| Crystal | Theory | Remark | Energy change on adsorbing a free atom at the step's foot (negative if bound) [eV] |
|---|---|---|---|
| Pt adatom at a close-packed Rh(100) step | PBEsol | the same calculation in r2SCAN+rVV10 missed its lab check on metal adatoms | -6.429 |
| single Bi adatom at a close-packed step of fcc Co(100) | RPBE | the same calculation in r2SCAN+rVV10 missed its lab check on metal adatoms | -3.579 |
| Ni adatom at a close-packed Ta(110) step | r2SCAN+rVV10 | this method missed its lab check on metal adatoms; the slab's magnetism may be an artefact | -5.418 |
| a single Au adatom at a B step (with a triangular microfacet) of Zr(0001) | r2SCAN+rVV10 | this method missed its lab check on metal adatoms; the slab's magnetism may be an artefact | -5.084 |
| single palladium adatom at an A-type step, with its square microfacet, on Ti(0001) | PBEsol | the same calculation in r2SCAN+rVV10 missed its lab check on metal adatoms | -5.805 |
| Nb adatom at a close-packed Ir(100) step | RPBE | the same calculation in r2SCAN+rVV10 missed its lab check on metal adatoms | -7.928 |
| a single Nb adatom at a B step (with a triangular microfacet) of Pd(111) | RPBE | the same calculation in r2SCAN+rVV10 missed its lab check on metal adatoms; the adatom is metastable, as it's lower once it enters or rearranges the surface; the slab's magnetism may be an artefact | -6.868 |
| single indium adatom at an A-type step, with its square microfacet, on Os(0001) | PBEsol | the same calculation in r2SCAN+rVV10 missed its lab check on metal adatoms | -4.541 |